First-principles data

| Formula | Symmetry | Case | Theory | Remark | Result |
|---|---|---|---|---|---|
| Ni₂CuIn | P4/mmm | - | r2SCAN meta-GGA | - | elastic stiffness c13 139.2 GPa; elastic stiffness c33 207.9 GPa; elastic stiffness c44 104.0 GPa; Poisson's ratio νH in the Hill approximation 0.312; longitudinal sound velocity vl (polycrystalline) 5.177 km/s; vt (polycrystal) 2.704 km/s |
| Cu3AsS4 | P-43m | +3% biaxial strain in the (111) plane, other dimensions held | DFT (PBEsol) | without LO-TO splitting | highest phonon wavenumber at q = 0 (without LO–TO splitting) 302 cm-1 |
| Cd₃Zn₃Se₅Te | P3m1 | - | r2SCAN meta-GGA | - | computed direct band gap 0.927 eV |
| Sr2ScTaO6 | P4/mmm | - | WC | - | mean atomic volume 13.1 Å3/atom |
| GaAl4N5 | I4/m | - | SevenNet-l3i5 (machine-learned potential) | - | elastic stiffness c44 245.0 GPa; Poisson's ratio νH in the Hill approximation 0.247; longitudinal sound velocity vl (polycrystalline) 9.878 km/s; vt (polycrystal) 5.728 km/s; Debye temperature from elastic constants 921.9 K |
| V₂Co₂SiGe | P4̄m2 | - | DFT (PBEsol) | - | highest zone-center phonon frequency of the computed cell 397.6 cm-1; excess enthalpy over a mechanical mixture of F4̄3m VCoGe and F4̄3m VCoSi 0.558 meV per atom |
| Li₂YO₆I | R3̄ | - | DFT (PBEsol) | - | elastic stiffness c33 183.5 GPa; elastic stiffness c44 76.22 GPa; Poisson's ratio νH in the Hill approximation 0.255; longitudinal sound velocity vl (polycrystalline) 6.481 km/s; vt (polycrystal) 3.716 km/s; Debye temperature from elastic constants 543.7 K |
| BaLa₂HfO₆ | R3 | lattice fixed to that of SrLa₂HfO₆ | r2SCAN meta-GGA | - | computed electronic band gap 4.52 eV |
| L12 YAl₃ | - | - | vdW-DF-cx | - | electronic density of states near the Fermi level (within about 0.2 eV) 0.306 states/eV per atom; Fermi-surface average of vF 8.089 10⁵ m/s; ΔE (vs. P63/mmc phase) 1.45 meV per atom |
| Ti₂ZrVGe₂ | P4̄m2 | -1% isotropic strain within the (001) plane | HSE06 hybrid DFT | - | computed electronic band gap 0.00 eV |
| Cu₂IrMg | P4/mmm | - | r2SCAN meta-GGA | - | density 10.74 g/cc; mean NN distance 2.650 Å; unit-cell parameter a 3.783 Å; length of lattice vector c 3.712 Å; mean bond length between the Mg site and its 12 nearest neighbours 2.658 Å |
| TiNi₂Si₂ | P4/mbm | - | DFT (PBEsol) | - | elastic stiffness c13 102.9 GPa; elastic stiffness c33 327.9 GPa; elastic stiffness c44 46.06 GPa; largest single-site spin moment (m_max) 0.083 μB; Poisson's ratio νH in the Hill approximation 0.328; longitudinal sound velocity vl (polycrystalline) 6.800 km/s |
| TiAu₄ | I4/m | +0.8% isotropic strain within the (110) plane | DFT (PBEsol) | doubtful: the average over energy may be far from the value at the Fermi level itself, and can even change the other way | electronic density of states near the Fermi level (within about 0.2 eV) 0.704 states/eV per atom |
| Rh₅Ir | P4/mmm | - | MS-PBEl | - | mean atomic volume 13.7 Å3/atom |
| KAgCdSeS | P1̄ | - | PET-MAD-S 1.6+D3(BJ) (machine-learned potential) | - | Debye temperature from elastic constants 149.9 K |
| Cd2OS | P3m1 | at 2 GPa | PBEsol+D3(BJ) | - | mean atomic volume 19.0 Å3/atom |
| Heusler TaNi₂Al | - | - | MACE-MPA-0 (machine-learned potential) | - | lowest q = 0 optical phonon frequency ν_opt (minus sign if imaginary) 120.4 cm-1 |
| NaYSeTe | R3m | - | r2SCAN meta-GGA | - | mean atomic volume 28.5 Å3/atom |
| Ba₂SrRuSe₆ | R3̄ | - | DFT (PBEsol) | - | density 5.598 g/cc; mean NN distance 2.677 Å; unit-cell parameter a 7.825 Å; length of lattice vector c 15.73 Å; average distance from the Se site to the atoms in its nearest-neighbour shell 2.480 Å |
| Ga₄Al₂P₅Sb | P3m1 | - | HSE06 hybrid DFT | - | K0 80 GPa |
| alpha-RbN₃ | - | - | DFT-LDA | - | mean atomic volume 16.7 Å3/atom |
| InAg | P6₃/mmc | - | r2SCAN meta-GGA | - | electronic density of states near the Fermi level (within about 0.2 eV) 0.416 states/eV per atom; Fermi-surface average of vF 11.00 10⁵ m/s |
| TiW2CN2 | Amm2 | - | HSE06 hybrid DFT | doubtful: it includes the strain energy of another functional's geometry | ΔHf -0.55 eV per atom |
| ZrTiAg | I4mm | uniaxially strained by +2% along [100] | rev-vdW-DF2 | - | mean atomic volume 19.0 Å3/atom |